Simulation summary

InGaZnO4 in the amorphous phase, O vacancy (charge +1; the missing O was bonded to 2 In and 1 Zn; nearest metals In at 1.9 Å, In at 2.2 Å, Zn at 2.5 Å, Ga at 3.4 Å and Ga at 3.6 Å) | HSE06 (remark: not checked against measurements; a learned potential made the glass) | energy relative to the mean of the two neighbouring charge states (positive if this form is never stable): 0.87 eV
amorphous indium gallium zinc oxide with an atomic ratio of In:Ga:Zn = 1:1:2, O vacancy (charge +1; the missing O was bonded to 1 Ga and 3 Zn; nearest metals Ga at 1.6 Å, Zn at 2.0 Å, Zn at 2.1 Å, Zn at 2.3 Å and Zn at 3.3 Å) | HSE06 (remark: not checked against measurements; a learned potential made the glass) | energy relative to the mean of the two neighbouring charge states (positive if this form is never stable): 0.68 eV
amorphous In-Ga-Zn oxide (In:Ga:Zn = 1:3:6), O vacancy (charge +1; the missing O was bonded to 2 Ga and 2 Zn; nearest metals Ga at 1.8 Å, Zn at 1.9 Å, Ga at 2.4 Å, Zn at 2.4 Å and Ga at 3.5 Å) | HSE06 (remark: not checked against measurements; a learned potential made the glass) | energy relative to the mean of the two neighbouring charge states (positive if this form is never stable): 0.70 eV
a-GaZnO (Ga:Zn = 1:1), O vacancy holding one H (charge 0; as H on metal; the missing O was bonded to 2 Ga and 1 Zn; nearest metals Ga at 1.6 Å, Ga at 1.9 Å, Zn at 2.5 Å, Zn at 3.0 Å and Zn at 3.3 Å) | HSE06 (remark: not checked against measurements; a learned potential made the glass) | energy relative to the mean of the two neighbouring charge states (positive if this form is never stable): 1.38 eV